Computed values

At the r²SCAN level, Mg5Zr4 (I4/mmm, tetragonal) shows a ΔEf of 0.01 eV atom⁻¹.
According to r2SCAN+U shifted to the HSE06 gap, Gd2MnSbO7 (Imma) has a n (E ∥ a, λ = 589 nm) of 2.22, an index of refraction for b-polarized light (589 nm) of 2.08 and a real part of the refractive index for E ∥ c at 589 nm of 2.12.
According to r2SCAN+rVV10, Cs3RbAu2P2 (Pm) has an atomic volume of 33.0 Å³ per atom.
At the r²SCAN level, NbRh2Pt6 (C2/m, monoclinic) shows an average QTAIM charge of Nb of 1.67 e, an average QTAIM charge of Rh of -0.01 e and an average QTAIM charge of Pt of -0.28 e.
At the r2SCAN+rVV10 level, Y5Bi4Se (I4/m, tetragonal) shows an interband ε2 at 3 eV of 11 and an interband ε2 at 5 eV of 9.1.
At the r²SCAN level, Mg3Ag4Ga (R-3m) (remark: metallic, and in good metals electrons carry most of the heat) shows a bulk/shear modulus ratio of 2.79, a speed of sound (longitudinal) of 4.08 km s⁻¹, a S-wave velocity VS of 2.01 km s⁻¹, a Debye-averaged speed of sound of 2.26 km s⁻¹, a Debye temperature (ΘD) of 259 K and a minimum lattice thermal conductivity of 0.67 W/mK.
According to r²SCAN, ZnSn4 (I4/mmm) has a D(EF) with spin-orbit interaction of 0.45 per eV per atom.
According to r2SCAN+rVV10, KNaN (C2/m, monoclinic) has a plasma frequency ωp of 3.16 eV, a Fermi velocity vF (rms) of 5.79 ×10⁵ m/s, a ρλ of 32.1 ×10⁻¹⁶ Ω m², a minimum plasma frequency of 0.93 eV, an ωp,max of 3.85 eV and a ρλ along the most favorable axis of 20.6 ×10⁻¹⁶ Ω m².
At the r2SCAN+rVV10 level, C8H10Cl2O4Pb2 (P21/c, monoclinic) shows a C11 of 63.2 GPa, a C12 of 20.1 GPa, a C13 of 19.3 GPa, a C22 of 40.0 GPa, a C23 of 18.2 GPa and a C33 of 35.3 GPa.
At the r²SCAN level, Ti8Bi2Sb (C2/m, monoclinic) shows an atomic volume of 18.8 Å³ per atom.
At the r²SCAN level, BaSrAg2S2F2 (P4mm, tetragonal) shows an atomic volume of 20.0 Å³ per atom.
According to r²SCAN, Ca3CuIn3Si2 (P-62m, hexagonal) has an optical reflectivity R at 450 nm of 55 %, an optical reflectivity R at 550 nm of 62 %, an optical reflectivity R at 633 nm of 58 % and an optical reflectivity R at 650 nm of 56 %.
At the r²SCAN level, CaMg4Pd15 (P4/mmm) shows a mean interband ε″ (800–2500 nm) of 33.
At the r2SCAN+rVV10 level, ordered Ba0.5Sr0.5As (P-62m, hexagonal) shows an electron band mass of 0.22 m_e.
According to HSE, Np2TcIr3P4 (P-4m2, tetragonal) has a calculated band gap of 0.00 eV.
At the r²SCAN level, Ba3In4Sn2 (C2/m, monoclinic) shows a real part of the dielectric function at 633 nm of 3.8 and an imaginary part of the dielectric function at 633 nm of 19.
At the r2SCAN+rVV10 level, SrHgCl6 (P-1, triclinic) shows an energy separation ΔE to the next valence band of 0.22 eV.
According to r²SCAN, Ag3IrF6 (P21/c, monoclinic) has a C46 of -4.1 GPa.
At the r2SCAN+rVV10 level, NaInPaCl6 (P-31c) shows a magnetization M of 0.11 μB/atom.
At the r²SCAN level, TiVMoRh (F-43m, cubic) shows an average QTAIM charge of Ti of 1.33 e, an average QTAIM charge of V of 0.92 e, an average QTAIM charge of Mo of -0.60 e and an average QTAIM charge of Rh of -1.64 e.
At the r2SCAN+rVV10 level, InNb3Te3 (P21/m, monoclinic) shows a ΔEf of -0.39 eV atom⁻¹.
At the r²SCAN level, Mn5Ga3 (Cmmm, orthorhombic) shows a C11 of 94.5 GPa, a C12 of 65.5 GPa, a C13 of 60.8 GPa, a C22 of 143 GPa, a C23 of 37.7 GPa and a C33 of 138 GPa.
At the r2SCAN+rVV10 level, Cs2Ce2NpS6 (C2/m, monoclinic) shows a Cs 5p PDOS per atom integrated over occupied states of 6.0, an occupied Cs 5p band center relative to the valence band maximum of -9.39 eV, a Ce 5d PDOS per atom integrated over occupied states of 1.7, a Ce 4f PDOS per atom integrated over occupied states of 1.2, an occupied Ce 4f band center relative to the valence band maximum of -0.38 eV and a Np 6d PDOS per atom integrated over occupied states of 2.2.
According to r²SCAN, Ni2PtAu (P4/nmm, tetragonal) has an interband ε2 at 0.5 eV of 110, an interband ε2 at 0.75 eV of 57, an interband ε2 at 1 eV of 39, an interband ε2 at 1.25 eV of 30, an interband ε2 at 1.5 eV of 24 and an interband ε2 at 2 eV of 17.
According to r²SCAN, TlLa5S8 (I-4, tetragonal) has a dE_g/dP of -61.6 meV/GPa, a calculated band gap volume deformation potential of 4.11 eV, a calculated V(∂Eg^dir/∂V) of 2.82 eV and a bulk modulus under hydrostatic loading of 66.7 GPa.
At the HSE level, BaHfSb2 (R-3m, rhombohedral) shows a calculated Eg^SOC of 0.00 eV.
According to r2SCAN+rVV10, Nd3AgSiSe7 (P63, hexagonal) has a zz component of the Ag electric-field-gradient tensor in its principal axis system of 16.0 ×10²¹ V/m², an EFG asymmetry (Ag) of 0.00, a zz component of the Si electric-field-gradient tensor in its principal axis system of -0.89 ×10²¹ V/m² and an EFG asymmetry (Si) of 0.00.
At the r²SCAN level, Y2Hf2Ir3 (R-3m, rhombohedral) shows a first-neighbor distance r(Hf–Ir) of 2.76 Å and a first-neighbor distance r(Y–Ir) of 2.92 Å.
According to r²SCAN, skutterudite cobalt triantimonide has a C11 of 201 GPa, a C12 of 37.9 GPa and a C44 of 57.3 GPa.
According to r²SCAN, SrZnCr2O8 (R-3, rhombohedral) has an electron band mass of 5.40 m_e.
At the r²SCAN level, Sc5Ni4Zn (P4/mmm, tetragonal) shows a mean interband ε″ (800–2500 nm) of 15.
According to r²SCAN, ThFe2Ge2 (I4/mmm, tetragonal) has a ρ × λ (worst axis) of 43.4 ×10⁻¹⁶ Ω m².